compound & space group & system & theory & remark & result \\
\hline
gas-phase reaction e + GeI → Ge⁺ + I + 2e & - & - & ωB97M-V//ωB97X-D3(BJ) & not checked against measurements & minimum energy thermochemically required for the reaction at 0 K 10.43 eV \\
CHCC adsorbate on NbSi₂(101̄2), Si-terminated & - & - & rev-vdW-DF2 & the surface itself rearranges & smallest bond length between C of the adsorbate and Si of the surface 1.82 angstrom; smallest bond length between C of the adsorbate and Nb of the surface 2.26 angstrom; r_max(C–C), adsorbate-internal bonds 1.39 angstrom; C-H bond length of the adsorbed species 1.10 angstrom \\
isolated Se⁰–Kr⁰ atom pair & - & lowest electronic state found, relative to the separated-atom limit & scalar-relativistic r2SCAN & not checked against measurements & interatomic potential energy U(r) at r = 1.3 Å 47.45 eV; interatomic potential energy U(r) at r = 1.4 Å 31.61 eV; interatomic potential energy U(r) at r = 1.5 Å 20.98 eV; interatomic potential energy U(r) at r = 1.6 Å 13.88 eV; interatomic potential energy U(r) at r = 1.8 Å 6.093 eV; interatomic potential energy U(r) at r = 2 Å 2.806 eV \\
W & Im3̄m & coherent twin boundary on (112), in-plane biaxial strain of +2% (positive = tensile) & LDA on r2SCAN geometries & not checked against measurements & fault energy per unit area 775 mJ/m² \\
the reaction C2H5* → C2H4* + H* on N/Ti-terminated TiN(100) & - & - & harmonic transition-state theory on optB88-vdW//rev-vdW-DF2 & the same calculation in rev-vdW-DF2 missed its lab check on barriers & log10 of the forward rate constant in s⁻¹ at 200 °C 1.5; log10 of the forward rate constant in s⁻¹ at 300 °C 3.6; log10 of the forward rate constant in s⁻¹ at 400 °C 5.0; log10 of the site-normalized backward rate constant in s⁻¹ at unit coverages, 300 °C 9.4 \\
In-Zn-O in the amorphous phase (In:Zn at. ratio 1:3) & - & O atom (bonded to 1 In and 3 Zn; 3.49 Å from the defect) at an O vacancy (charge +2; the missing O was bonded to 1 In and 3 Zn; nearest metals Zn at 2.1 Å, In at 2.2 Å, Zn at 2.3 Å, Zn at 2.4 Å and In at 3.4 Å) & DFT-r2SCAN & not checked against measurements; a learned potential made the glass; includes a lasting rearrangement of the glass; without the cell's charged background, about 0.2 eV higher per unit of positive charge; with the core hole its sign may differ & O 1s binding energy shift without final-state effects, relative to the O average in the defect-free film 0.15 eV; initial-state contribution to the O 1s binding energy shift, referenced to the same atom with no defect present 0.12 eV \\
isolated P⁰–Fe⁰ atom pair & - & lowest state found, head-on (180° c.m. scattering), c.m. energies & scalar-relativistic r2SCAN & not checked against measurements & r_min at 1 eV 1.578 angstrom; r_min at 3 eV 1.497 angstrom; r_min at 10 eV 1.337 angstrom; r_min at 30 eV 1.129 angstrom; r_min at 100 eV 0.884 angstrom; r_min at 300 eV 0.681 angstrom \\
BCl adsorbate on Ir(111) & - & - & r2SCAN+rVV10//rev-vdW-DF2 & the same calculation in rev-vdW-DF2 missed its lab check & formation energy taking BH₃(g), HCl(g) and H₂(g) as reference states -3.22 eV \\
NiSi & Pnma & Ti migration by the vacancy mechanism, on Ni's site, paired with a vacancy of Ni, axes b < a < c & PBEsol on r2SCAN geometries & the same calculation in r2SCAN missed its lab check; an upper bound & Q at fixed vacancy concentration 1.94 eV \\
α-quartz SiO₂ & P3₂21 & Zr_Si-Naᵢ associate, charge +1, atom: O with 1 Si at 1.62 Å, 1 Zr at 1.98 Å and 1 Na at 2.37 Å, 2.0 Å from the defect & r2SCAN ΔSCF & such values missed their lab check & ΔE_B(O 1s) relative to the perfect crystal 0.16 eV; initial-state contribution to the O 1s core-level shift relative to the perfect crystal 0.80 eV; screening contribution to the O 1s binding-energy shift with respect to the pristine crystal -0.64 eV \\
the aqueous cleavage of the Ge-H bond of GeH(GeH3)(OH)-H (a cluster model of germanium) by water & - & 3 further explicit waters, in pure water, direct path with no adduct & LC-ωPBE-D3(BJ)/SMD//B3LYP-D4 & this method missed its lab check & Gibbs free energy of association of the separated reactants into the reactant complex at 25 °C 14.8 kJ/mol; activation free energy ΔG‡ for Ge–H scission with Ge–O bond formation and 3 H transfers at 25 °C (referenced to infinitely separated reactants) 163.3 kJ/mol; Gibbs free energy of the product complex relative to the separated reactants at 25 °C -0.2 kJ/mol \\
gaseous Cu(hfac) & - & hfac: hexafluoroacetylacetonato & PBE0-D3(BJ) & - & molecular dipole 2.57 D; ε_HOMO -7.00 eV; computed HOMO–LUMO gap 4.30 eV; ZPE 176.5 kJ/mol; standard entropy S° at 298 K 475 J/(mol K); harmonic wavenumber of the most intense infrared absorption 1197 cm-1 \\
gaseous Se(OEt)2⁻ & - & doublet, anion of: diethoxoselenium & ωB97X-D3(BJ) & - & net Hirshfeld charge on the Se atom -0.09 e; Hirshfeld charge on each ethoxo ligand -0.46 e; Se Hirshfeld spin population 0.67; Hirshfeld spin population on each ethoxo ligand 0.16 \\
the gas-phase dissociative ionization e⁻ + RhF2 → RhF + F⁺ + 2 e⁻ & - & - & B2GP-PLYP-D3(BJ)//ωB97X-D3(BJ) & not checked against measurements & minimum energy thermochemically required for the reaction at 0 K 21.73 eV \\
adsorbate-free Mo(110) & - & C atom (bonded to 3 H and Si; one of 3 alike) of intact adsorbed SiMe3(NMe2), adsorbate coverage of 0.89 per nm² & RPBE ΔSCF on r2SCAN+rVV10 geometries & its lab check passed, but had no case like this; at best metastable, as a reacted form is lower & BE(C 1s) relative to the Fermi edge with single-line experimental calibration 284.40 eV \\
the gas-phase dissociative electron attachment e⁻ + Te(NH2)(NEtMe) → Te(NH2)⁻ + NEtMe & - & - & B2GP-PLYP-D3(BJ)//ωB97X-D3(BJ) & not checked against measurements & minimum energy thermochemically required for the reaction at 0 K 0.34 eV \\
gaseous NiO(OH)⁻ & - & triplet, anion of: hydroxooxonickel & ωB97X-D3(BJ) & - & net Hirshfeld charge on the Ni atom -0.01 e; Hirshfeld charge q of the O atom bonded only to the central Ni -0.58 e; Hirshfeld charge of the hydroxo ligand -0.40 e; Ni Hirshfeld spin population 1.33; Hirshfeld spin population on the terminal O atom bonded to the central Ni 0.60; Hirshfeld spin on the coordinated OH group 0.08 \\
In-Ga-O in the amorphous phase (In:Ga at. ratio 1:1) & - & O atom (bonded to 3 In and 1 Ga; 3.37 Å from the defect) at interstitial H (charge +1; as a hydroxyl; nearest metals Ga at 2.4 Å, Ga at 2.5 Å, In at 2.5 Å, In at 2.6 Å and Ga at 3.1 Å) & DFT-r2SCAN & not checked against measurements; a learned potential made the glass; without the cell's charged background, about 0.2 eV higher per unit of positive charge; with the core hole its sign may differ & O 1s binding energy shift without final-state effects, relative to the O average in the defect-free film 0.04 eV; initial-state contribution to the O 1s binding energy shift, referenced to the same atom with no defect present 0.07 eV \\
SiO2 on 4H-SiC(1-100) & - & interstitial H (charge +1; 0.5 Å into the amorphous SiO2 from the interface; nearest its centre are H at 0.0 Å, O at 1.0 Å and O at 1.5 Å) in a stack & PBEsol on HSE06 geometries & atoms' shifts narrowly missed their lab check; one small model of the interface & change in initial-state C 1s binding energy caused by the defect at one atom 3.3 Å from its centre 0.53 eV; change in initial-state O 1s binding energy caused by the defect at one atom 3.3 Å from its centre 0.63 eV; change in initial-state C 1s binding energy caused by the defect at one atom 3.4 Å from its centre 0.74 eV; change in initial-state O 1s binding energy caused by the defect at one atom 3.5 Å from its centre 0.85 eV \\
the gas-phase reaction Ru(chd)(CO)2 + C6H5OH → RuH(OC6H5)(chd)(CO)2 & - & second reactant: a molecular model of a phenolic hydroxyl; surface modeled: an oxidised carbon mask, or a resist; chd: 1,3-cyclohexadiene & r2SCAN-D4//ωB97X-D3(BJ) & not checked against measurements & enthalpy change of the reaction at 298 K -36.6 kJ/mol \\
free-standing (010) slab of polar orthorhombic (Pca21) ZrO₂ with 6 cation layers & - & P ∥ c, 1 HCl(ads) per face, 27 Å² cell & one-shot HSE06 on r2SCAN+rVV10 orbitals and geometries & not checked against measurements & surface energy per unit area (mean of both faces, relative to the crystal and free HCl at 0 K) 0.64 J/m^2; E_rel w.r.t. monoclinic P21/c bulk and HCl(g) at 0 K 240.3 meV per cation; parent-crystal ΔE vs. bulk monoclinic (P21/c) 62.4 meV per cation; [E(slab + n HCl) − E(bare slab) − n E(HCl)]/n -1.858 eV \\
amorphous In-Ga-Zn oxide (In:Ga:Zn = 1:2:1) & - & In atom (bonded to 6 O; 3.99 Å from the defect) at interstitial H (charge -1; as H on metal; nearest metals Zn at 1.7 Å, In at 2.0 Å, In at 2.6 Å, Zn at 3.0 Å and Ga at 3.1 Å) & DFT-r2SCAN & not checked against measurements; a learned potential made the glass; usually not the lowest form at this charge; without the cell's charged background, about 0.2 eV higher per unit of positive charge; with the core hole its sign may differ & In 1s binding energy shift without final-state effects, relative to the In average in the defect-free film -0.02 eV; initial-state contribution to the In 1s binding energy shift, referenced to the same atom with no defect present -0.08 eV \\
bare Co(0001) substrate & - & ordered monolayer of the amine C6H7N (R-NH2 → RNH2*, R = phenyl), areal density 4.76 nm⁻², 2-molecule supercell & r2SCAN+rVV10 on rev-vdW-DF2 geometries & not checked against measurements & per-molecule reaction energy ΔE_r (from the uncoated surface and gaseous reactant, ΔE_r < 0 favorable) -0.83 eV; work function of the bare surface 5.14 eV \\
fcc Rh(111) / Al-terminated θ-CuAl2(110) junction & - & listed bottom to top, 3:1 surface-cell match, strain ≤ 2.6%, close-packed rows parallel & DFT-PBEsol & the same calculation in r2SCAN missed its lab check; an idealized interface & work of adhesion between bottom Rh and top CuAl₂ 3.92 J/m^2 \\